DFT results

formula, space group, theory, volume [A^3/atom]
K5V10O27F, #6, r²SCAN, 15
ScZrTa2N4, #164, r²SCAN, 11